* IrIn2BiO8 (Cmmm), neutral O interstitial, 24-atom cell: r2SCAN+D3(BJ) (remark: not the ground state) net μ_spin per cell 4 Bohr magnetons, largest local magnetic moment (spin contribution) 0.930 Bohr magnetons
* BiAsSe3 (R3m), Si_As defect, 1 out of 7: PBE0 net μ_spin per cell 1 Bohr magnetons, largest local magnetic moment (spin contribution) 0.222 Bohr magnetons
* CoN2O2I (Pnma), V_N⁰ defect (site 1 of 2), 48-atom supercell: r2SCAN+D3(BJ) net μ_spin per cell 3 Bohr magnetons, largest local magnetic moment (spin contribution) 1.992 Bohr magnetons
* zinc cyanamide (I-42d), Ga_Zn defect, 1 out of 12: r2SCAN net μ_spin per cell 1 Bohr magnetons, largest local magnetic moment (spin contribution) 0.192 Bohr magnetons
* silver aluminate (Pna21), Se_Ag defect, 1 out of 8: GAM net μ_spin per cell 0.999 Bohr magnetons, largest local magnetic moment (spin contribution) 0.426 Bohr magnetons
* lithium scandium ruthenium oxide LiSc2RuO6 (P21/c), V_Ru⁰ defect, 40-atom supercell: PBEsol (remark: not the ground state) net μ_spin per cell 4 Bohr magnetons, largest local magnetic moment (spin contribution) 0.973 Bohr magnetons
* BaCaO2 (Pnma), Rb substituting for Ba, 1 in 8: PBE0 (remark: doubtful) net μ_spin per cell 1 Bohr magnetons
* KVS2O8 (C2/m), neutral native vanadium interstitial, 36-atom supercell: r2SCAN+rVV10 net μ_spin per cell 11 Bohr magnetons, largest local magnetic moment (spin contribution) 2.397 Bohr magnetons